PBEsol run on rutile MgF2 in P42/mnm, +1% biaxial strain in the (110) plane finished: min. optical phonon freq. at Γ (imag. as negative) = 90.72 cm-1, ⟨ε∞⟩ = 2.038, directionally averaged long-wavelength refractive index = 1.427; vs observed: unstrained MgF2 (P42/mnm): refractive index = 1.39 (at 500 nm, wavelength approximate); unstrained MgF2 (rutile, P42/mnm): electronic permittivity = 1.9
r2SCAN run on WCo2 in C2/m, at 6 GPa finished: mean atomic volume = 12 Å^3/atom
BLYP run on FeCo2Rh in C2/m finished: net magnetic moment μ = 1.6 Bohr magnetons per atom
PBEsol run on Ta2LaCsO6 in Fm-3m finished: Poisson's ratio from the Hill-averaged bulk and shear moduli = 0.308, longitudinal wave speed cL in a polycrystal = 5.988 km s⁻¹, polycrystalline transverse sound velocity = 3.155 km s⁻¹, Debye temperature derived from elastic moduli = 442.2 K
GW (G₀W₀@PBEsol) run on ordered AlI0.5Br0.5 in C2/m, in the Ga2IBr lattice finished: computed energy gap = 1.3 eV
PBEsol run on B6P3AsSb2 in P3m1 finished: C44 = 104.7 GPa, Poisson's ratio from the Hill-averaged bulk and shear moduli = 0.173, Vickers hardness predicted by an empirical model = 17.14 GPa, longitudinal wave speed cL in a polycrystal = 7.804 km s⁻¹, polycrystalline transverse sound velocity = 4.908 km s⁻¹, Debye temperature derived from elastic moduli = 667.7 K
Stillinger-Weber (force field) run on Hg6S5Te in C2 finished: G_Hill = 21.93 GPa, Hill-averaged Young's modulus = 58.97 GPa, Poisson's ratio from the Hill-averaged bulk and shear moduli = 0.344, longitudinal wave speed cL in a polycrystal = 3.437 km s⁻¹, polycrystalline transverse sound velocity = 1.674 km s⁻¹, Debye temperature derived from elastic moduli = 188.1 K
rev-vdW-DF2 run on SnBi4S7 in P-3m1 finished: mean atomic volume = 26 Å^3/atom